Calculated properties

Re (P6$_3$/mmc, hexagonal), free-standing (10-11) slab, 2.95 nm thick,, 28 atomic layers, both faces Re-terminated and cut 0.35 Å above the next layer, 300 K, current along [11-2-3]
functional: RPBE on rescaled r2SCAN geometries
remark: not checked against measurements
Sharvin conductance per unit width: 25.8 G₀/nm
area-specific ballistic conductance G$_{bal}$/A: 0.673 ×10¹⁵ S/m²
conductance per unit cross section relative to bulk in the ballistic limit: 0.488
conductivity normalised by its bulk value at the same constant τ: 0.264

Nb (Im-3m, cubic), free-standing (110) slab, 0.7 nm thick,, 3 atomic layers, with 6.4 N atoms/nm² adsorbed in an ordered layer on the top face, 300 K, current along [001]
functional: RPBE on rescaled r2SCAN geometries
remark: not checked against measurements
Sharvin conductance per unit width: 10.5 G₀/nm
area-specific ballistic conductance G$_{bal}$/A: 1.15 ×10¹⁵ S/m²
conductance per unit cross section relative to bulk in the ballistic limit: 0.606
conductivity normalised by its bulk value at the same constant τ: 0.490
ballistic conductance normalised by that of the bare film for the same transport direction: 0.667

TiSi$_2$ (Fddd, orthorhombic), free-standing (111) slab, 1.24 nm thick,, with a the shortest axis and c the longest, 20 atomic layers, both faces Si-terminated and cut 0.28 Å above the next Si layer, with 4.4 F atoms/nm² adsorbed in an ordered layer on the top face, 300 K, current along [1-10]
functional: r²SCAN
remark: not checked against measurements
Sharvin conductance per unit width: 6.73 G₀/nm
area-specific ballistic conductance G$_{bal}$/A: 0.420 ×10¹⁵ S/m²
conductance per unit cross section relative to bulk in the ballistic limit: 0.676
conductivity normalised by its bulk value at the same constant τ: 0.296

TaN (Fm-3m, cubic), free-standing (111) slab, 1.91 nm thick,, 15 atomic layers, both faces Ta-terminated, 300 K, current along [1-21]
functional: PBEsol on rescaled r2SCAN geometries
remark: not checked against measurements
width-normalized ballistic conductance at ΔE$_F$ = -0.2 eV: 21.3 G₀/nm
width-normalized ballistic conductance at ΔE$_F$ = -0.1 eV: 21.8 G₀/nm
width-normalized ballistic conductance at ΔE$_F$ = +0.1 eV: 23.9 G₀/nm
width-normalized ballistic conductance at ΔE$_F$ = +0.2 eV: 24.0 G₀/nm

MoP (P-6m2), free-standing 3.02 nm thick (0001) film, 19 atomic layers, both faces Mo-terminated, with 5.5 N atoms/nm² adsorbed in an ordered layer on the top face, 300 K, current along [11-20]
functional: PBEsol on rescaled r2SCAN geometries
remark: not checked against measurements
width-normalized ballistic conductance at ΔE$_F$ = -0.2 eV: 19.7 G₀/nm
width-normalized ballistic conductance at ΔE$_F$ = -0.1 eV: 20.4 G₀/nm
width-normalized ballistic conductance at ΔE$_F$ = +0.1 eV: 19.3 G₀/nm
width-normalized ballistic conductance at ΔE$_F$ = +0.2 eV: 18.3 G₀/nm

Ni (Fm-3m), free-standing 0.4 nm thick (111) film, 2 atomic layers, 300 K, current along [1-21]
functional: r2SCAN on rescaled PBEsol geometries
remark: not checked against measurements
width-normalized ballistic conductance at ΔE$_F$ = -0.2 eV: 6.96 G₀/nm
width-normalized ballistic conductance at ΔE$_F$ = -0.1 eV: 7.35 G₀/nm
width-normalized ballistic conductance at ΔE$_F$ = +0.1 eV: 8.40 G₀/nm
width-normalized ballistic conductance at ΔE$_F$ = +0.2 eV: 9.03 G₀/nm

CoSi (P2$_1$3, cubic), free-standing (111) slab, 0.76 nm thick,, 12 atomic layers, unlike faces with the top one Co-terminated and cut 0.71 Å above the next Si layer, with 3 F atoms/nm² adsorbed in an ordered layer on the top face, 300 K, current along [1-21]
functional: PBEsol on rescaled r2SCAN geometries
remark: not checked against measurements; functionals differ widely on its moments
width-normalized ballistic conductance at ΔE$_F$ = -0.2 eV: 3.30 G₀/nm
width-normalized ballistic conductance at ΔE$_F$ = -0.1 eV: 3.40 G₀/nm
width-normalized ballistic conductance at ΔE$_F$ = +0.1 eV: 2.36 G₀/nm
width-normalized ballistic conductance at ΔE$_F$ = +0.2 eV: 2.42 G₀/nm

TaSi$_2$ (P6$_2$22, hexagonal), free-standing (0001) slab, 0.66 nm thick,, 3 atomic layers, 300 K, current along [11-20]
functional: RPBE on rescaled r2SCAN geometries
remark: not checked against measurements
width-normalized ballistic conductance at ΔE$_F$ = -0.2 eV: 6.81 G₀/nm
width-normalized ballistic conductance at ΔE$_F$ = -0.1 eV: 7.03 G₀/nm
width-normalized ballistic conductance at ΔE$_F$ = +0.1 eV: 5.46 G₀/nm
width-normalized ballistic conductance at ΔE$_F$ = +0.2 eV: 5.14 G₀/nm

CuAl2 (I4/mcm), free-standing 1.1 nm thick (100) film, 11 atomic layers, both faces Al-terminated and cut 1.09 Å above the next Al layer, with 3.5 Cl atoms/nm² adsorbed in an ordered layer on the top face, 300 K, current along [010]
functional: RPBE on rescaled r2SCAN geometries
remark: not checked against measurements; partly reconstructed from the ideal cut
width-normalized ballistic conductance at ΔE$_F$ = -0.2 eV: 9.91 G₀/nm
width-normalized ballistic conductance at ΔE$_F$ = -0.1 eV: 10.4 G₀/nm
width-normalized ballistic conductance at ΔE$_F$ = +0.1 eV: 10.1 G₀/nm
width-normalized ballistic conductance at ΔE$_F$ = +0.2 eV: 9.71 G₀/nm

Nb$_3$Al (Pm-3n, cubic), free-standing (100) slab, 1.24 nm thick,, 9 atomic layers, both faces Al/Nb-terminated, 300 K, current along the less conductive in-plane <100> axis
functional: r²SCAN
remark: not checked against measurements; magnetic here, unlike the bulk, perhaps spuriously; functionals differ widely on its moments
Sharvin conductance per unit width: 7.82 G₀/nm
area-specific ballistic conductance G$_{bal}$/A: 0.490 ×10¹⁵ S/m²
conductance per unit cross section relative to bulk in the ballistic limit: 0.508
conductivity normalised by its bulk value at the same constant τ: 0.429
majority-spin fraction of the ballistic conductance: 57 %

RuSi (Pm-3m, cubic), free-standing (110) slab, 2.27 nm thick,, 11 atomic layers, 300 K, current along [1-10]
functional: r²SCAN
remark: not checked against measurements
Sharvin conductance per unit width: 12.9 G₀/nm
area-specific ballistic conductance G$_{bal}$/A: 0.442 ×10¹⁵ S/m²
conductance per unit cross section relative to bulk in the ballistic limit: 1.03
conductivity normalised by its bulk value at the same constant τ: 0.799

Al$_3$Ir (P6$_3$/mmc, hexagonal), free-standing (11-20) slab, 1.49 nm thick,, 7 atomic layers, 300 K, current along [0001]
functional: r²SCAN
remark: not checked against measurements
Sharvin conductance per unit width: 3.94 G₀/nm
area-specific ballistic conductance G$_{bal}$/A: 0.204 ×10¹⁵ S/m²
conductance per unit cross section relative to bulk in the ballistic limit: 0.614
conductivity normalised by its bulk value at the same constant τ: 0.578

OsSi (Pm-3m, cubic), free-standing (110) slab, 0.83 nm thick,, 4 atomic layers, 300 K, current along [1-10]
functional: RPBE on rescaled r2SCAN geometries
remark: not checked against measurements
width-normalized ballistic conductance at ΔE$_F$ = -0.2 eV: 6.78 G₀/nm
width-normalized ballistic conductance at ΔE$_F$ = -0.1 eV: 6.74 G₀/nm
width-normalized ballistic conductance at ΔE$_F$ = +0.1 eV: 5.84 G₀/nm
width-normalized ballistic conductance at ΔE$_F$ = +0.2 eV: 5.15 G₀/nm

Mo$_3$Si (Pm-3n, cubic), free-standing (100) slab, 1.41 nm thick,, 11 atomic layers, both faces Mo/Si-terminated, 300 K, current along the less conductive in-plane <100> axis
functional: r²SCAN
remark: not checked against measurements
width-normalized ballistic conductance at ΔE$_F$ = -0.2 eV: 11.3 G₀/nm
width-normalized ballistic conductance at ΔE$_F$ = -0.1 eV: 12.9 G₀/nm
width-normalized ballistic conductance at ΔE$_F$ = +0.1 eV: 13.1 G₀/nm
width-normalized ballistic conductance at ΔE$_F$ = +0.2 eV: 13.1 G₀/nm

MoSi$_2$ (I4/mmm, tetragonal), free-standing (101) slab, 1.19 nm thick,, 12 atomic layers, both faces Si-terminated and cut 0.99 Å above the next Mo layer, with 7.4 O atoms/nm² adsorbed in an ordered layer on the top face, 300 K, current along [010]
functional: r²SCAN
remark: not checked against measurements
Sharvin conductance per unit width: 6.82 G₀/nm
area-specific ballistic conductance G$_{bal}$/A: 0.446 ×10¹⁵ S/m²
conductance per unit cross section relative to bulk in the ballistic limit: 4.12
conductivity normalised by its bulk value at the same constant τ: 2.31
ballistic conductance normalised by that of the bare film for the same transport direction: 0.914

Au (Fm-3m), free-standing 1.19 nm thick (111) film, 5 atomic layers, with 6.8 N atoms/nm² adsorbed in an ordered layer on the top face, 300 K, current along [10-1]
functional: PBEsol + non-self-consistent spin-orbit coupling on rescaled r2SCAN geometries
remark: not checked against measurements
width-normalized ballistic conductance at ΔE$_F$ = -0.2 eV: 8.57 G₀/nm
width-normalized ballistic conductance at ΔE$_F$ = -0.1 eV: 8.60 G₀/nm
width-normalized ballistic conductance at ΔE$_F$ = +0.1 eV: 8.15 G₀/nm
width-normalized ballistic conductance at ΔE$_F$ = +0.2 eV: 8.05 G₀/nm

TiAl (P4/mmm, tetragonal), free-standing (111) slab, 3.01 nm thick,, indices of the four-atom cell, 13 atomic layers, 300 K, current along [11-2]
functional: RPBE on rescaled r2SCAN geometries
remark: not checked against measurements; functionals differ widely on its moments
Sharvin conductance per unit width: 18.2 G₀/nm
area-specific ballistic conductance G$_{bal}$/A: 0.464 ×10¹⁵ S/m²
conductance per unit cross section relative to bulk in the ballistic limit: 0.582
conductivity normalised by its bulk value at the same constant τ: 0.387
majority-spin fraction of the ballistic conductance: 55 %

WC (P-6m2, hexagonal), free-standing (0001) slab, 0.71 nm thick,, 5 atomic layers, both faces W-terminated, with 6.8 N atoms/nm² adsorbed in an ordered layer on the top face, 300 K, current along [11-20]
functional: PBEsol on rescaled r2SCAN geometries
remark: not checked against measurements
width-normalized ballistic conductance at ΔE$_F$ = -0.2 eV: 7.65 G₀/nm
width-normalized ballistic conductance at ΔE$_F$ = -0.1 eV: 7.06 G₀/nm
width-normalized ballistic conductance at ΔE$_F$ = +0.1 eV: 5.31 G₀/nm
width-normalized ballistic conductance at ΔE$_F$ = +0.2 eV: 4.39 G₀/nm

TiN (Fm-3m, cubic), free-standing (100) slab, 1.06 nm thick,, 5 atomic layers, with 5.6 F atoms/nm² adsorbed in an ordered layer on the top face, 300 K, current along [011]
functional: RPBE on rescaled r2SCAN geometries
remark: not checked against measurements
width-normalized ballistic conductance at ΔE$_F$ = -0.2 eV: 12.8 G₀/nm
width-normalized ballistic conductance at ΔE$_F$ = -0.1 eV: 13.5 G₀/nm
width-normalized ballistic conductance at ΔE$_F$ = +0.1 eV: 16.0 G₀/nm
width-normalized ballistic conductance at ΔE$_F$ = +0.2 eV: 16.5 G₀/nm

Mo3Al (Pm-3n), free-standing 0.61 nm thick (110) film, 7 atomic layers, both faces Mo-terminated and cut 0.87 Å above the next Al layer, 300 K, current along [1-10]
functional: PBEsol on rescaled r2SCAN geometries
remark: not checked against measurements; functionals differ widely on its moments
width-normalized ballistic conductance at ΔE$_F$ = -0.2 eV: 3.99 G₀/nm
width-normalized ballistic conductance at ΔE$_F$ = -0.1 eV: 4.13 G₀/nm
width-normalized ballistic conductance at ΔE$_F$ = +0.1 eV: 4.30 G₀/nm
width-normalized ballistic conductance at ΔE$_F$ = +0.2 eV: 3.86 G₀/nm

Al$_3$Zr (I4/mmm, tetragonal), free-standing (101) slab, 1.22 nm thick,, D023 structure, 25 atomic layers, both faces Al-terminated and cut 0.49 Å above the next Al layer, 300 K, current along [1-1-1]
functional: r²SCAN
remark: not checked against measurements
width-normalized ballistic conductance at ΔE$_F$ = -0.2 eV: 4.54 G₀/nm
width-normalized ballistic conductance at ΔE$_F$ = -0.1 eV: 4.62 G₀/nm
width-normalized ballistic conductance at ΔE$_F$ = +0.1 eV: 4.00 G₀/nm
width-normalized ballistic conductance at ΔE$_F$ = +0.2 eV: 4.05 G₀/nm

Ta$_2$N (P-3m1, trigonal), free-standing (10-10) slab, 0.71 nm thick,, 8 atomic layers, both faces Ta-terminated and cut 0.89 Å above the next Ta layer, 300 K, current along [0001]
functional: PBEsol + non-self-consistent spin-orbit coupling on rescaled r2SCAN geometries
remark: not checked against measurements; functionals differ widely on its moments
width-normalized ballistic conductance at ΔE$_F$ = -0.2 eV: 5.64 G₀/nm
width-normalized ballistic conductance at ΔE$_F$ = -0.1 eV: 6.44 G₀/nm
width-normalized ballistic conductance at ΔE$_F$ = +0.1 eV: 5.60 G₀/nm
width-normalized ballistic conductance at ΔE$_F$ = +0.2 eV: 6.20 G₀/nm

TaAs (I41md), free-standing 4.1 nm thick (001) film, 28 atomic layers, unlike faces with the top one Ta-terminated, 300 K, current along the less conductive in-plane <100> axis
functional: RPBE on rescaled r2SCAN geometries
remark: not checked against measurements; the relaxation wasn't fully converged
width-normalized ballistic conductance at ΔE$_F$ = -0.2 eV: 13.8 G₀/nm
width-normalized ballistic conductance at ΔE$_F$ = -0.1 eV: 11.4 G₀/nm
width-normalized ballistic conductance at ΔE$_F$ = +0.1 eV: 5.64 G₀/nm
width-normalized ballistic conductance at ΔE$_F$ = +0.2 eV: 6.00 G₀/nm

Ni$_2$Al$_3$ (P-3m1, trigonal), free-standing (11-20) slab, 1 nm thick,, 5 atomic layers, 300 K, current along [1-100]
functional: RPBE on rescaled r2SCAN geometries
remark: not checked against measurements
Sharvin conductance per unit width: 7.35 G₀/nm
area-specific ballistic conductance G$_{bal}$/A: 0.560 ×10¹⁵ S/m²
conductance per unit cross section relative to bulk in the ballistic limit: 0.958
conductivity normalised by its bulk value at the same constant τ: 0.592

AuAl$_2$ (Fm-3m, cubic), free-standing (111) slab, 1.73 nm thick,, 15 atomic layers, both faces Al-terminated and cut 0.87 Å above the next Au layer, 300 K, current along [10-1]
functional: RPBE on rescaled r2SCAN geometries
remark: not checked against measurements
Sharvin conductance per unit width: 13.8 G₀/nm
area-specific ballistic conductance G$_{bal}$/A: 0.608 ×10¹⁵ S/m²
conductance per unit cross section relative to bulk in the ballistic limit: 0.871
conductivity normalised by its bulk value at the same constant τ: 0.689

Os$_2$Al$_3$ (I4/mmm, tetragonal), free-standing (110) slab, 1.76 nm thick,, 8 atomic layers, 300 K, current along [1-1-1]
functional: PBEsol + non-self-consistent spin-orbit coupling on rescaled r2SCAN geometries
remark: not checked against measurements
Sharvin conductance per unit width: 6.35 G₀/nm
area-specific ballistic conductance G$_{bal}$/A: 0.280 ×10¹⁵ S/m²
conductance per unit cross section relative to bulk in the ballistic limit: 0.972
conductivity normalised by its bulk value at the same constant τ: 0.543

OsAl (Pm-3m), free-standing 0.21 nm thick (110) film, 1 atomic layer, 300 K, current along [001]
functional: r²SCAN
remark: not checked against measurements; the relaxation wasn't fully converged; magnetic here, unlike the bulk, perhaps spuriously
Sharvin conductance per unit width: 3.25 G₀/nm
area-specific ballistic conductance G$_{bal}$/A: 1.19 ×10¹⁵ S/m²
conductance per unit cross section relative to bulk in the ballistic limit: 0.943
conductivity normalised by its bulk value at the same constant τ: 0.739
majority-spin fraction of the ballistic conductance: 36 %

Cu$_2$Al$_3$ (P-3m1, trigonal), free-standing (11-20) slab, 1.23 nm thick,, 6 atomic layers, 300 K, current along [1-100]
functional: RPBE on rescaled r2SCAN geometries
remark: not checked against measurements
Sharvin conductance per unit width: 8.10 G₀/nm
area-specific ballistic conductance G$_{bal}$/A: 0.501 ×10¹⁵ S/m²
conductance per unit cross section relative to bulk in the ballistic limit: 0.810
conductivity normalised by its bulk value at the same constant τ: 0.629

Al3Sc (Pm-3m), free-standing 0.47 nm thick (111) film, 2 atomic layers, 300 K, current along [10-1]
functional: r²SCAN
remark: not checked against measurements
width-normalized ballistic conductance at ΔE$_F$ = +0.2 eV: 5.01 G₀/nm

Co (P6$_3$/mmc, hexagonal), free-standing (10-10) slab, 2.98 nm thick,, 28 atomic layers, both faces Co-terminated and cut 0.71 Å above the next layer, 300 K, current along [1-210]
functional: RPBE on rescaled PBEsol geometries
remark: not checked against measurements; a lower magnetic state may have been missed
Sharvin conductance per unit width: 41.7 G₀/nm
area-specific ballistic conductance G$_{bal}$/A: 1.06 ×10¹⁵ S/m²
conductance per unit cross section relative to bulk in the ballistic limit: 0.994
conductivity normalised by its bulk value at the same constant τ: 0.979
majority-spin fraction of the ballistic conductance: 47 %

WSi2 (I4/mmm), free-standing 1.14 nm thick (110) film, 5 atomic layers, with 5.6 H atoms/nm² adsorbed in an ordered layer on the top face, 300 K, current along [1-10]
functional: PBEsol on rescaled r2SCAN geometries
remark: not checked against measurements
Sharvin conductance per unit width: 6.48 G₀/nm
area-specific ballistic conductance G$_{bal}$/A: 0.442 ×10¹⁵ S/m²
conductance per unit cross section relative to bulk in the ballistic limit: 3.22
conductivity normalised by its bulk value at the same constant τ: 1.79
ballistic conductance normalised by that of the bare film for the same transport direction: 0.934

NbAs (I4$_1$md, tetragonal), free-standing (112) slab, 1.13 nm thick,, 10 atomic layers, unlike faces with the top one Nb-terminated, with 3.2 N atoms/nm² adsorbed in an ordered layer on the top face, 300 K, current along [11-1]
functional: PBEsol + non-self-consistent spin-orbit coupling on rescaled r2SCAN geometries
remark: not checked against measurements; functionals differ widely on its moments
Sharvin conductance per unit width: 2.79 G₀/nm
area-specific ballistic conductance G$_{bal}$/A: 0.193 ×10¹⁵ S/m²
conductance per unit cross section relative to bulk in the ballistic limit: 6.73
conductivity normalised by its bulk value at the same constant τ: 4.09